First-principles data

Sn<sub>2</sub>Ta in P6<sub>4</sub>22, (0001) surface plane, slab thickness = 7.4 Å by r2SCAN => average distance from each atom to its closest neighbor 2.844 Å, film thickness measured between the outermost atomic centers 5.331 Å, shortest interatomic distance d<sub>min</sub> 2.742 Å
Ag3GaAl2 in Pmmn, (010) surface, 13.1 Å film by r2SCAN => average distance from each atom to its closest neighbor 2.693 Å, film thickness measured between the outermost atomic centers 11.47 Å, shortest interatomic distance d<sub>min</sub> 2.619 Å
Sn<sub>3</sub>IrLa, film, in (100) orientation,, thickness: approx. 10 Å, indexing: ordered cell, substitution: Al for outermost Sn by PBEsol => average distance from each atom to its closest neighbor 2.667 Å, geometric thickness (center to center of the outermost atoms) 7.493 Å, distance from a substituted site to the nearest host atom in the film 2.399 Å
Mg2Tl in P-62m, (10-10) surface, 21.1 Å film by r2SCAN => average distance from each atom to its closest neighbor 2.972 Å, film thickness measured between the outermost atomic centers 19.21 Å, shortest interatomic distance d<sub>min</sub> 2.921 Å